Calculated properties

At the r2SCAN meta-GGA level, the niobium iron silicide NbFeSi (Pnma) shows a DOS(E$_F$) of 0.59 per eV per atom.